Computed values

We ran r²SCAN+rVV10 on ordered Mg0.5Zn0.5SiN2 in Pc, #7 (at p = 20 GPa) and found that its cell volume per atom is 10 Å³ per atom.